First-principles data

Task: estimate the r2SCAN result for orthorhombic CaNb2O4 in Pbcm, no. 57.
Answer: computed Kane energy at the minimum direct band gap 1.46 eV

Q: What does r2SCAN give for trigonal AcZrNbO6 in P-31c, no. 163 (gap: HSE06, wavelength: 589, thickness: 500)?
A: The computed Kane energy at the minimum direct band gap is 0.01 eV.

Q: What does r2SCAN give for tetragonal Pb2Lu2O5 in P-4m2, no. 115?
A: The computed Kane energy at the minimum direct band gap is 0.70 eV.

Q: What does r2SCAN give for trigonal Mg3As2I12 in P-3, no. 147?
A: The computed Kane energy at the minimum direct band gap is 0.39 eV.

Q: What does r2SCAN+U give for BiCrO3 in R3c (gap: G0W0, wavelength: 193, thickness: 500)?
A: The computed Kane energy at the minimum direct band gap is 0.07 eV.

Task: estimate the r2SCAN result for trigonal Cu2Ge2HI3 in P3m1, no. 156.
Answer: computed Kane energy at the minimum direct band gap 3.29 eV

Q: What does r2SCAN+U give for SmCuO3 in Pnma (remark: 4f levels left out)?
A: The computed Kane energy at the minimum direct band gap is 0.00 eV, the computed blueshift of the optical absorption onset from the electronic band gap is 0.30 eV, the double refraction for 589 nm light is 1.014 and the real part of the complex refractive index at 589 nm is 2.68.

Task: estimate the r2SCAN result for TiO2 in Pbcn (gap: HSE06, wavelength: 589, thickness: 500).
Answer: computed Kane energy at the minimum direct band gap 0.00 eV

Q: What does r2SCAN give for trigonal LiCa5Mg9P9S in P3m1, no. 156 (gap: G0W0, wavelength: 589, thickness: 500)?
A: The computed Kane energy at the minimum direct band gap is 0.00 eV.

Task: estimate the r2SCAN+rVV10 result for chalcopyrite ZnSiAs2 in I-42d.
Answer: computed Kane energy at the minimum direct band gap 0.00 eV

Task: estimate the r2SCAN result for monoclinic Li5Cu3Hf2Ti2O12 in C2, no. 5 (gap: HSE06, wavelength: 589, thickness: 500).
Answer: computed Kane energy at the minimum direct band gap 0.33 eV

Q: What does r2SCAN+U give for monoclinic NaLa2FeO6 in P21/c, no. 14?
A: The computed Kane energy at the minimum direct band gap is 0.06 eV, the computed blueshift of the optical absorption onset from the electronic band gap is 0.17 eV, the double refraction for 589 nm light is 0.141 and the real part of the complex refractive index at 589 nm is 3.32.

Q: What does r2SCAN+rVV10 give for Tl4BaSe7 in P4212?
A: The computed Kane energy at the minimum direct band gap is 0.26 eV.

Q: What does r2SCAN give for trigonal In2GaSiSe3 in P-3m1, no. 164?
A: The computed Kane energy at the minimum direct band gap is 2.72 eV.

Q: What does r2SCAN+rVV10 give for Cs4Cd3Te7 in Cm?
A: The computed Kane energy at the minimum direct band gap is 0.35 eV.

Task: estimate the r2SCAN result for rhombohedral (As2)(S6)2(As4O6)2 in R-3m, no. 166 (gap: HSE06, wavelength: 589, thickness: 500).
Answer: computed Kane energy at the minimum direct band gap 0.01 eV

Q: What does r2SCAN give for orthorhombic SrSb2Te10 in C2221, no. 20?
A: The computed Kane energy at the minimum direct band gap is 0.08 eV.

Q: What does r2SCAN+rVV10 give for Ga2GeTe4 in I4?
A: The computed Kane energy at the minimum direct band gap is 0.00 eV.

Q: What does r2SCAN give for orthorhombic ZnSn2O3 in Cmc21, no. 36?
A: The computed Kane energy at the minimum direct band gap is 0.00 eV.

Task: estimate the r2SCAN result for orthorhombic Mg6TaO8 in Cmme, no. 67 (gap: G0W0, wavelength: 589, thickness: 500).
Answer: computed Kane energy at the minimum direct band gap 0.00 eV

Task: estimate the r2SCAN result for triclinic Y4Si3H4Br4F10 in P-1, no. 2.
Answer: computed Kane energy at the minimum direct band gap 2.93 eV

Task: estimate the r2SCAN result for orthorhombic LiLuTiO4 in Pnma, no. 62.
Answer: computed Kane energy at the minimum direct band gap 0.00 eV

Q: What does r2SCAN give for monoclinic Mg2AuAlO4 in P2/m, no. 10?
A: The computed Kane energy at the minimum direct band gap is 0.00 eV.

Task: estimate the r2SCAN result for monoclinic CaLa2ZnTi2O9 in P21/c, no. 14 (gap: HSE06, wavelength: 589, thickness: 500).
Answer: computed Kane energy at the minimum direct band gap 0.00 eV